DFT results

A (11$\bar{2}$0) slab of rhombohedral Mg$_2$Pb$_3$S$_4$Se in R$\bar{3}$m (film thickness 6.0 Å) was studied in DFT-r2SCAN, where its valence band maximum below the vacuum level equals 4.7 eV.
A (001) film of Mn4GeS8 (about 14 Å thick (on the ordered crystal's own axes), with Se for the outermost S) was studied in DFT-PBEsol, where its workfunction equals 4.5 eV.
A (11$\bar{2}$0) slab of hexagonal YMnC$_2$ in P6$_3$/mmc (film thickness 8.4 Å) was studied in DFT-PBEsol (remark: doubtful), where its γ$_{surf}$ equals 1.9 J/m².
A (100) film of MoRu2Ni (about 8 Å thick ({11-20} on the underlying hexagonal axes), with Cu for the outermost Ni) was studied in DFT-r2SCAN, where its workfunction equals 4.3 eV.
A (010) slab of orthorhombic Cd$_5$S$_3$SeTe in Imm2 (film thickness 6.4 Å) was studied in PET-OMat-S+D3(BJ) (machine-learned potential), where its γ$_{surf}$ equals 0.5 J/m².
orthorhombic PdCu$_3$Ag$_5$ in Imm2 was studied in DFT-r2SCAN, where its electronic density of states near the Fermi level (within about 0.4 eV) equals 0.258 states/eV per atom and its mixing enthalpy with respect to I4/mmm PdCu$_8$ and I4/mmm PdAg$_8$ equals 85.14 meV/atom.
Within DFT-PBEsol, a Hf-on-Sr substitution (HfSr) in tetragonal SrCoGa$_5$ in P4/mmm (1 in every 4 substituted) is found to have a ΔE$_{sub}$ of -1.1 eV.
Within PET-MAD-S 1.6 (machine-learned potential), orthorhombic SnPb$_2$Mg$_2$Se$_2$Te$_3$ in Imm2 is found to have a mean atomic volume of 29 Å3/atom.
Neutral Cu at an interstitial site (Cu$_\text{i}$) in rhombohedral BaMnS$_2$O$_8$ in R$\bar{3}$ (36 atoms per supercell, pure elements as reference) was studied in r2SCAN+rVV10 (remark: doubtful: it includes the strain energy of another functional's geometry), where its defect formation enthalpy ΔH$_f$ equals 4.4 eV.
Within PBEsol+D3(BJ), a neutral vacant Na site (VNa) in cubic Cs$_2$NaTlF$_6$ in Fm$\bar{3}$m (40 atoms per supercell, pure elements as reference) (remark: doubtful: it includes the strain energy of another functional's geometry) is found to have a defect formation enthalpy ΔH$_f$ of 6.9 eV.
Within SOGGA11, a Pb-on-In substitution (PbIn) in trigonal InGa$_7$Se$_6$S$_2$ in P3m1 (1 in every 4 substituted) (remark: doubtful: the moment doesn't fit the electron count, so bands are partly filled on this k-mesh) is found to have a calculated widest band gap in the vicinity of the Fermi level of 0.521 eV and a calculated E$_{LUMO}$ − E$_{HOMO}$ of 0.000 eV.
Within DFT-r2SCAN, a (010) slab of monoclinic Ba$_6$O$_5$F in C2/m (film thickness 5.8 Å) is found to have an electronic density of states near the Fermi level (within about 0.2 eV) of 0.349 states/eV per atom.
CdZn5S4Te2 in P3m1 was studied in DFT-HSE06, where its calculated widest band gap in the vicinity of the Fermi level equals 1.134 eV and its calculated E$_{LUMO}$ − E$_{HOMO}$ equals 1.134 eV.
Within DFT-r2SCAN, a neutral Pd interstitial in Zr2Pt3PdSi4 in P-4m2 (40-atom cell, from the pure elements) is found to have a defect formation enthalpy ΔH$_f$ of 2.3 eV.
Within r2SCAN+rVV10, a (10$\bar{1}$1) slab of rhombohedral NaMnCl$_3$ in R$\bar{3}$ (film thickness 10.8 Å) is found to have a total magnetic moment per atom of 1.0 μ_B/atom.
Within DFT-PBEsol, a (10-10) film of TiTaAl (about 8 Å thick) is found to have a length of lattice vector a of 4.560 Å, a b of 5.417 Å, a ⟨d$_{NN}$⟩ of 2.615 Å and a thickness between the outermost atoms of 6.599 Å.
Within r2SCAN+rVV10, an atomically thin sheet of TiNiSnS$_3$ is found to have a workfunction of 4.0 eV.
CaPtGe in P213 was studied in DFT-r2SCAN, where its ΔH$_f$ equals -0.9 eV atom⁻¹.
Within DFT-r2SCAN, a neutral Al antisite on the Pt site (AlPt) in tetragonal YPtZnAl$_2$ in I4mm (25 atoms per supercell, pure elements as reference) is found to have a defect formation enthalpy ΔH$_f$ of 1.9 eV.
A Ru-on-Rh substitution (RuRh) in tetragonal EuRhAl$_4$Si$_2$ in P4/mmm (1 in every 4 substituted) was studied in DFT-HSE06, where its electronic density of states near the Fermi level (within about 0.4 eV) equals 0.203 states/eV per atom, its spin polarization near the Fermi level equals 6.67 %, its net spin magnetic moment per cell equals 27.89 Bohr magnetons and its max. atomic spin moment m$_s$ equals 6.918 Bohr magnetons.
Within PET-MAD-S 1.6 (machine-learned potential), a Sn-on-Si substitution (SnSi) (next to 4 Ge, 1 Mo, 1 Si and 4 W) in tetragonal WMoGeSi$_3$ in P4mm (1 in every 12 substituted) is found to have a ΔE$_{sub}$ of 1.9 eV.
A (010) slab of monoclinic Sr$_2$HfPbO$_6$ in P2$_1$/c (film thickness 11.8 Å) was studied in TPSS, where its electron affinity (EA) equals 3.9 eV.
TaTi9Rh6 in Cm (far pair) was studied in r2SCAN+SOC, where its electronic density of states near the Fermi level (within about 0.4 eV) equals 0.806 states/eV per atom.
N substituting for As (site 6 of 6) in In2Ga2PAs3 in Pm (1 in 12) was studied in DFT-PBEsol, where its ΔE$_{sub}$ equals 1.3 eV.